DFT results

| Compound | Symmetry | System | Method | Result |
|---|---|---|---|---|
| Cu4Pd | #12 | Ni incorporated on the Pd sublattice (NiPd), 1 in 6 | HSE06 | substitution energy E_sub 0.90 eV |
| BaBi2Zn2 | #139 | - | BLYP | volume 31.6 Å3/atom |